When a freestanding (011)-oriented Hf₀.₅Zr₀.₅O₂ thin film 3 cation layers thick, cut from the ferroelectric orthorhombic Pca2_1 phase (polar axis c, Hf and Zr in alternate planes, bare, faces named by its polarization as cut) is calculated with r²SCAN on r²SCAN+rVV10 geometries (remark: not checked against measurements), the polymorph energy of the bulk from which the slab was cut, measured from the monoclinic (P21/c) bulk is 54.6 meV per cation. When the fcc Ir(111) / Al-terminated θ-CuAl2(110) junction (listed from the bottom up, matched at 3:1 surface cells, strained by up to 2%, close-packed rows parallel) is calculated with RPBE (remark: the same calculation in r2SCAN missed its lab check; an idealized interface), the W_adh, CuAl₂ on Ir is 2.94 J/m². When Cr on Ga's site in InGaZnO4 [P2/m] (with its cations ordered, net spin 2 μB at charge +1 and 3 μB at charge 0) is calculated with HISS (remark: such values missed their lab check), the reorganization energy in charge state +1, from the optimized geometry of charge state 0 is 1.47 eV, the S (q = +1, from the q = 0 geometry) is 37, the energy of the effective phonon mode at charge +1, 1D configuration coordinate for the +1/0 transition is 37 meV, the reorganization energy in charge state 0, from the optimized geometry of charge state +1 is 1.56 eV, the S (q = 0, from the q = +1 geometry) is 42 and the energy of the effective phonon mode at charge 0, 1D configuration coordinate for the +1/0 transition is 34 meV. When Y occupying one Hf lattice site in an orthorhombic-phase Hf₀.₅Zr₀.₅O₂ stack with TiN(111) top and bottom electrodes and excess O at an areal density of 5.6 nm⁻² (2.9 Å from the electrode's outer plane at interface 1, at a site bonded to 7 O, 6.3×10¹³ per cm²) is calculated with DFT (PBEsol) (remark: one site in one model), the Bader electrons gained by the electrode from the defect is -0.34 and the net atomic charge of Y from Bader analysis is 2.07 e. We ran DFT (PBEsol) on a F interstitial (Fᵢ) in alpha-quartz silicon dioxide [P3₂21] (in the lowest form on its migration path) (remark: a rival form or path lies close; not checked against measurements) and found that its lowest principal value of the elastic dipole tensor for q = -1, EF = E_VBM (positive = expansive) is -0.8 eV, its middle eigenvalue of the elastic dipole tensor, charge state -1, EF at the valence band maximum (positive for lattice expansion) is 6.1 eV and its largest principal value of the elastic dipole tensor in charge state -1 with the Fermi level at the VBM (positive for lattice expansion) is 8.9 eV. We ran PBEsol ΔSCF on r²SCAN+rVV10 geometries on a surface Ru atom (bonded to 6 Al and 4 Ru, and to 3 C of the adsorbate; 0.3 Å above the adsorbate-free surface's top heavy atom) beside reacted thiophene (rearranged) on clean RuAl(110) (coverage 1.00 per nm²) (remark: its lab check passed, but had no case like this; its calibration, in a metal, may not carry over; other products may be lower) and found that its Ru 3d5/2 core-electron binding energy (CEBE) from EF on a scale anchored to one measured line is 279.21 eV. When Si-site Bi (Bi_Si) in beta-silicon nitride (in its lowest form at each charge) is calculated with HSE06 hybrid DFT (remark: not checked against measurements), the ΔV_rel (q = -1, EF = EV) is 10.7 Å3, the relaxation volume (charge state -1, electron reservoir at the CBM) is 8.5 Å3, the change in formation energy per unit tensile biaxial strain in the (001) plane for charge state -1 with the Fermi level at the valence band maximum is -384 meV/%, the lowest slope of formation energy vs. tensile strain among defect orientations, uniaxial stress along [100], charge -1, Fermi level at the valence band maximum is -281 meV/% and the max. dE_f/dε over orientations (uniaxial stress ∥ [100], tensile ε > 0, q = -1, EF = E_VBM) is 39 meV/%. We ran ωB97M-V//ωB97X-D3(BJ) on the pre-reaction complex of the gas-phase protolysis ScCl₃ + (CH₃)₃CNH₂ → Sc((CH₃)₃CNH)Cl₂ + HCl (singlet) (remark: not checked against measurements) and found that its enthalpy relative to the separated reactants at 298 K is -173.4 kJ/mol.